First-principles data

When MoIr3 (0001) (No. 194) (d_slab = 4.4 Å) is calculated with mBEEF, the work function is 5.37 eV.
We ran r²SCAN on Mg2Cd2HgSeTe4 (No. 5) and found that its hole conductivity effective mass (directional harmonic mean) is 0.313 m₀, its shear modulus (VRH average) is 14.30 GPa, its E_Hill is 38.47 GPa, its formation energy referenced to the I-4 phases of Cd4HgSeTe4 and Mg4HgSeTe4 is 0.695 meV atom⁻¹, its νH is 0.345 and its polycrystalline P-wave velocity is 3.366 km s⁻¹.
We ran HSE06 on Ag4Zn5Al (110) (No. 123) (d_slab = 7.9 Å) (remark: doubtful: it includes the strain energy of another functional's geometry) and found that its surface formation energy is 0.93 J/m^2.
We ran r²SCAN+SOC on AuCu3In (001) (No. 74) (d_slab = 19.1 Å) and found that its calculated band gap Eg is 0.00 eV.
We ran PBEsol on Au4Ag5 (110) (No. 139) (d_slab = 6.1 Å) and found that its surface formation energy is 1.11 J/m^2.
We ran r²SCAN+SOC on Hf3Zr3TiN7 (No. 107) (remark: doubtful: it includes the strain energy of another functional's geometry) and found that its heat of formation is -1.89 eV atom⁻¹.
We ran OFR2 on B_{Al} in orthorhombic AgAlO2 (1/8 substitution) (remark: doubtful: it includes the strain energy of another functional's geometry) and found that its energy of substitution is 1.82 eV.
We ran r²SCAN+rVV10 on hexagonal MgB2 and found that its mean density of states in a window of roughly ±0.4 eV centred on EF is 0.205 states/eV per atom.
When LaPt4 (No. 139) is calculated with PBEsol, the elastic tensor component C33 is 208.6 GPa, the elastic tensor component C44 is 23.12 GPa, the maximum phonon frequency at Γ (simulation cell) is 198.6 cm^-1, the νH is 0.430, the polycrystalline P-wave velocity is 3.519 km s⁻¹ and the shear sound speed (polycrystalline) is 1.235 km s⁻¹.
We ran HSE06 on Sc6Au5Ga (Cmmm) and found that its calculated band gap Eg is 0.00 eV.
We ran SOGGA on CaTiF6 (001) (No. 225) (d_slab = 12.3 Å) and found that its electron affinity χ is 4.44 eV.
We ran PBEsol on LuPb2 (101) (No. 139) (d_slab = 7.3 Å) and found that its work function is 3.56 eV.
We ran PBEsol on a (100) film of TiCo2Al (~9 Å thick, indexed on the ordered crystal's axes, outermost Al replaced by Mg) and found that its calculated band gap Eg is 0.00 eV.
We ran r²SCAN on AcZnAsO (101) (No. 129) (d_slab = 7.6 Å) and found that its electron affinity χ is 1.50 eV.
When the (010) surface of MgYRh (Pnma) (8.1 Å film) is calculated with HSE06 (remark: doubtful: it includes the strain energy of another functional's geometry), the surface formation energy is 1.19 J/m^2.
We ran PET-OMAD-S (machine-learned potential) on LaGa2Si2 (No. 164) and found that its heat of formation is -0.40 eV atom⁻¹.